[Boltzmann equation in PET-MAD, on a structure that the potential relaxed and DFT didn't] Ca3Bi2Te6 (space group R-3m), temperature: 300: free path beyond which half of the heat is carried at 300 K by the Boltzmann equation in a learned potential = 20.8 nm